Calculated properties

1. Hf4Mn3Zn6 in R-3m: DFT-r2SCAN volume 16.1 Å³ per atom
2. (0001) Mn3 Pd1 surface in P63/mmc, #194: DFT-r2SCAN surface energy 1.52 J/m2